Calculated properties

At the r²SCAN level, Ga replacing Sn in Y4CSn2 in I4/mmm (1 in every 10 substituted) shows a computed gap between the highest occupied and lowest unoccupied levels of 0.000 eV.

At the HSE level, FeCo4 in I4/m shows a computed band gap of 0.0 eV.

At the HISS level, RuSeTe in P2_13 shows a computed minimum direct band gap of 1.831 eV.

At the MACE-MPA-0 (machine-learned potential) level, a neutral Se interstitial in Pb4SSe3 in P4/mmm (32-atom cell, from the pure elements) shows a formation enthalpy of 1.3 eV.

According to r2SCAN+SOC, TiW6 in R-3m has a density of electronic states g(E) within roughly 0.4 eV on either side of the Fermi level of 0.457 states/eV per atom.

According to r²SCAN, Ge replacing Ta in Ba2BiTaO6 in C2/m (1 in every 4 substituted) has a unit-cell edge length a of 10.39 Å, a unit-cell parameter b of 6.014 Å, a cell length c of 6.054 Å, an average nearest-neighbor distance at the 6-coordinate dopant site of 1.949 Å and an atomic volume change ΔΩ/Ω0 of -2.285 %.

At the GGA-PBEsol level, the (001) surface of BaNiSb in P213 (6.8 Å film) shows a specific surface energy of 0.7 J/m2.

According to HSE, IrSbP in P2_1/c (remark: doubtful: it includes the strain energy of another functional's geometry) has a formation energy per atom of -0.7 eV atom⁻¹.